Computed values

Calculations on C23H19N3S2 (C2) with r2SCAN+rVV10 shifted to the HSE06 gap yield an onset of direct absorption at 1 per μm of 3.62 eV, a computed onset above band gap of 0.15 eV, an onset of direct absorption at 10 per μm of 3.78 eV, a direct absorption at 589 nm of 0.00 per μm and an efficiency of an ideal solar cell 0.5 μm thick by direct absorption of 0.8 %.